Calculated properties

PBEsol gives In2Ga [Fmmm, No. 69] (Fmm2 ordered phase) a lattice constant a of 4.666 Å, a unit-cell edge length b of 4.684 Å, a cell length c of 12.59 Å, a ρ_calc of 7.227 g/cc and a mean nearest-neighbour distance of 3.059 Å.
SevenNet-0 (machine-learned potential) predicts that CuCo3 [R-3m, No. 166] has a volume of 11 A^3/atom.
revPBE gives LaCuMo2O6 [P4/mmm] a density of states N(E) averaged over approximately EF ± 0.2 eV of 0.425 states/eV per atom.
LDA gives Ni3InBi [P-6m2, No. 187] a ΔEf of 0.1 eV per atom.